K4Ac3US8 in R-3m, #166
functional: r²SCAN+rVV10
net spin moment: 0.00 μB/atom

Cs2Hg3CdF12 in R-3m, #166
functional: r2SCAN
net spin moment: 0.00 μB/atom